Crystal	Symmetry	Theory	Remark	Result
hexagonal Mg6NiGa2	P-62m	SevenNet-l3i5 (machine-learned potential)	-	energy of formation -0.15 eV per atom
cubic Ba2UNiO6	Fm-3m	DFT (PBEsol)	doubtful	hole mass (harmonic mean over directions) 1.774 m_e
tetragonal Sc2Cu	I4/mmm	DFT (PBEsol)	without LO-TO splitting	top optical phonon 203 cm⁻¹
orthorhombic CrBrI2	Ama2	N12-SX	not the ground state	calculated band gap 2.02 eV